Simulation summary

We ran hybrid DFT (HSE06) on In1 O4 W1 [No. 14] (uniaxially strained by -3.6% along [100], zero transverse strain) and found that its calculated band gap Eg is 0.00 eV. When As4 Be1 Cd1 Ge2 [No. 82] is calculated with B1WC, the calculated band gap Eg is 1.08 eV.